Simulation summary

crystal; space group; system; functional; remark; result
reactant complex (RC) for the insertion reaction CuCl + SiHCl → Cu(SiHCl₂) in the gas phase; -; spin-zero state; ωB97M-V//ωB97X-D3(BJ); not checked against measurements; ΔH_298 with respect to the isolated reactants -164.5 kJ/mol
zinc-blende GaP; F-43m; O on P's site next to O on P's site, charge +2, C2v symmetry, local vibrational mode: the 6th highest of 6 found about its light atoms, shared by the defect's O and O, in a phonon gap; r2SCAN; -; "mode kinetic energy fraction on the second of the defect's two O atoms 0.29; fraction of the mode's kinetic energy on one of the two O atoms of the defect 0.29; fraction of the mode's kinetic energy on a Ga atom 1.99 Å from the defect's O atom 0.15; mode KE fraction on one Ga at 2.03 Å from defect O (max. of 4 values) 0.03; 2nd highest kinetic energy distribution (KED) fraction among the 4 gallium atoms 2.03 Å from the defect's oxygen 0.03; mode KE fraction on one Ga at 2.03 Å from defect O (3rd highest of 4 values) 0.03"
polar orthorhombic (Pca21) Hf0.5Zr0.5O2 with Y on 3.12% of the cation sites and P on 3.12% of the cation sites; -; stress-free, one quasi-random Hf15Zr15YPO64 cell; r²SCAN+rVV10; -; "mean Born charge of yttrium 3.99 e; mean Born charge of hafnium 5.23 e; mean Born charge of zirconium 5.32 e; mean Born charge of phosphorus 4.12 e; mean Born charge of oxygen -2.60 e"
Si vacancy near the interface of nitrided SiO2 on Si0.75Ge0.25(110) strained to Si; -; in the Si₀.₇₅Ge₀.₂₅, 8.5 Å away from interface 1, site bonded to 3 germanium and 1 silicon atoms; TASK; "one site in one model; the same calculation in HSE06 missed its lab check"; "thermodynamic charge transition level ε(0/-1) referenced to the Si₀.₇₅Ge₀.₂₅ valence band maximum 0.35 eV; thermodynamic charge transition level ε(-1/-2) referenced to the Si₀.₇₅Ge₀.₂₅ valence band maximum 0.71 eV"
ruthenium substituted for nickel at the coincidence interface of NiAl(110) and oxygen-terminated alpha-quartz SiO₂(0001); -; substituting for Ni 3.3 Å from the interface plane, one solute atom per 1.74 nm², matched at 15:8 surface cells, rotated by 30°, SiO₂ strained by 2.9% and 0.8%; r2SCAN; "not checked against measurements; an idealized interface, with no sites tried inside the SiO2; the partner has distorted"; solute segregation energy, referenced to a substitutional site in bulk NiAl (negative values favour segregation) -0.01 eV
Ir(hfac)(CO)2 adsorbed on Ir(211) precovered with 7.7 CO per nm²; -; 1.82 nm² cell, hfac: hexafluoroacetylacetonate; r²SCAN+rVV10//rev-vdW-DF2; "the same calculation in rev-vdW-DF2 missed its lab check on clean surfaces; it may split as it lands"; adsorption energy (negative values indicate binding) -2.22 eV
the reaction Ru(acac)3* → Ru(CH3C(O)CHC(CH2)O)(acac)2* + H* on Al/Ru-terminated RuAl(110); -; acac: acetylacetonate; r²SCAN+rVV10//rev-vdW-DF2; "the same calculation in rev-vdW-DF2 missed its lab check; the barrier may be far too high, as the path may not begin at the reactant's lowest pose; the slab's lower magnetic state isn't used"; "E_TS − E_IS, with the adsorbed reactant as initial state 0.26 eV; energy of the activated complex relative to the reactant in the gas phase -4.14 eV"
2H polytype of MoSe₂ (P63/mmc) with chlorine replacing 6.25% of the selenium (2.0×10²¹ dopant atoms per cm³); -; bulk, supercell with neutral dopants, fixed undoped r2SCAN+rVV10 lattice, Wyckoff site symmetry 3m, spin-orbit coupling omitted; TASK on r²SCAN+rVV10 geometries; "not checked against measurements; another form is close in energy, and other methods may prefer it; its carriers are neither clearly free nor bound"; "M_tot per dopant 0.98 μ_B; Cl magnetic moment 0.04 μ_B; magnetic moment on the atoms neighboring Cl 1.26 μ_B"